Simulation summary

[LAK on r2SCAN geometries] amorphous indium gallium oxide with an atomic In:Ga ratio of 1:2, O atom (bonded to 2 In and 1 Ga; 3.37 Å from the defect) at an O vacancy holding one H (charge -1; as H on metal; the missing O was bonded to 2 In and 2 Ga; nearest metals In at 1.8 Å, Ga at 2.0 Å, In at 2.1 Å, Ga at 2.5 Å and Ga at 3.7 Å) (remark: such values missed their lab check; a learned potential made the glass; metals trap two of the electrons, and in HSE06 such forms are almost never as stable as charge +1): ¹⁷O NMR quadrupolar coupling parameter C_Q = 4.07 MHz
[LAK on r2SCAN geometries] amorphous InGaZnO4 (cooled at 3 K/ps), O atom (neighbours Zn at 1.92 Å (which has 4 O), In at 2.07 Å (4 O), In at 2.12 Å (6 O), Zn at 2.16 Å (3 O); 2.67 Å from the defect) at an O vacancy with one H 2.2 Å away (charge -1; as H on metal; the missing O was bonded to 1 In, 1 Ga and 2 Zn; the metals nearest to the vacant site are Ga at 1.7 Å, Zn at 1.8 Å, Zn at 2.3 Å, In at 2.4 Å and Zn at 2.9 Å) (remark: such values missed their lab check; a learned potential made the glass; metals trap two of the electrons, and in HSE06 such forms are almost never as stable as charge +1): ¹⁷O NMR quadrupolar coupling parameter C_Q = -2.60 MHz, EFG tensor asymmetry = 0.62
[r²SCAN] amorphous oxide with a metal composition of In:Ga:Zn = 1:4:1, O atom (bonded to 2 Ga and 1 Zn at 1.82 to 1.90 Å), defect-free, quenched sample 4 (remark: such values missed their lab check; a learned potential made the glass): ¹⁷O NMR quadrupolar coupling parameter C_Q = 5.37 MHz, EFG tensor asymmetry = 0.33
[r²SCAN] amorphous oxide with a metal composition of In:Ga:Zn = 3:2:1, O atom (bonded to 1 In and 2 Ga; 3.44 Å from the defect) at an O vacancy with two H 2.1 and 4.1 Å away (charge +2; as one H on metal and a hydroxyl; the missing O was bonded to 1 In and 2 Ga; the metals nearest to the vacant site are Ga at 2.4 Å, In at 2.5 Å, Ga at 2.6 Å, In at 3.2 Å and In at 3.3 Å) (remark: such values missed their lab check; a learned potential made the glass): ¹⁷O NMR quadrupolar coupling parameter C_Q = 4.14 MHz, EFG tensor asymmetry = 0.68